DFT results

Task: estimate the DFT-PBEsol result for orthorhombic AlTa5 (Cmmm).
Answer: lowest ω_opt(Γ) (< 0 if imaginary) 66.87 1/cm